Computed values

[SOGGA] P2AsSe2 in C2/m, no. 12: mean density of states in a window of roughly ±0.2 eV centred on E_F = 0.069 states/eV per atom
[AM05] La4O3 in I4/mmm, no. 139, +1% biaxial strain in the (001) plane: mean density of states in a window of roughly ±0.2 eV centred on E_F = 0.725 states/eV per atom
[DFT (PBEsol)] NiPtGe2 in P2_1/m, no. 11, on the lattice of CoNiGe2: mean density of states in a window of roughly ±0.2 eV centred on E_F = 0.216 states/eV per atom
[DFT (PBEsol)] Ba2InSbP in P2_1/m, no. 11, at 0.5 GPa: mean density of states in a window of roughly ±0.2 eV centred on E_F = 0.473 states/eV per atom
[vdW-DF2] MgZnSiAl2 in I4mm, no. 107: mean density of states in a window of roughly ±0.2 eV centred on E_F = 0.308 states/eV per atom
[DFT (PBEsol)] Y2Pt3PdZn2 in P3m1, no. 156: mean density of states in a window of roughly ±0.2 eV centred on E_F = 0.393 states/eV per atom, isotropic shear modulus μ (Hill approximation) = 47.24 GPa, isotropic Young's modulus in the Voigt–Reuss–Hill (VRH) scheme = 126.8 GPa, c11 = 204.9 GPa, c12 = 117.9 GPa, c13 = 91.90 GPa
[r2SCAN-L] La2Pt3Pd4 in Fmmm, no. 69: mean density of states in a window of roughly ±0.2 eV centred on E_F = 0.434 states/eV per atom
[mBEEF] Fe5Pb in P-3m1, no. 164, no spin: mean density of states in a window of roughly ±0.2 eV centred on E_F = 1.547 states/eV per atom, ΔE relative to the FM-initialized calculation = 925.9 meV per Fe atom
[AM05] Co2AgCuAl6 in P3m1, no. 156, at 6 GPa: mean density of states in a window of roughly ±0.2 eV centred on E_F = 0.357 states/eV per atom
[optPBE-vdW] VTe2 in P-6m2, no. 187, no spin: mean density of states in a window of roughly ±0.2 eV centred on E_F = 1.263 states/eV per atom, relative energy vs. FM start = 95.20 meV per V atom
[BEEF-vdW] LuCu4 in I4/m, no. 87, on the lattice of LuAg4: mean density of states in a window of roughly ±0.2 eV centred on E_F = 0.377 states/eV per atom
[vdW-DF3-opt2] FeSi in Pm-3m, +1.5% biaxial strain in the (111) plane (remark: doubtful: the k-mesh, or the interpolation on it, may be too coarse): mean density of states in a window of roughly ±0.2 eV centred on E_F = 0.343 states/eV per atom, average Fermi velocity = 1.627 10⁵ m/s
[hybrid DFT (HSE06)] B2 IrAl in Pm-3m, no. 221 (remark: doubtful: the average over energy may be far from the value at the Fermi level itself, and can even change the other way): mean density of states in a window of roughly ±0.2 eV centred on E_F = 0.151 states/eV per atom
[DFT-LDA] ZrPdSi in P-62m, no. 189: mean density of states in a window of roughly ±0.2 eV centred on E_F = 0.446 states/eV per atom
[DFT (r2SCAN)] Pt4Au3Sn in I4/mmm, on the lattice of Pt4Cu3Sn: mean density of states in a window of roughly ±0.2 eV centred on E_F = 0.297 states/eV per atom
[DFT (r2SCAN)] PtAgCu6 in P4/mmm, no. 123 (remark: doubtful): mean density of states in a window of roughly ±0.2 eV centred on E_F = 0.265 states/eV per atom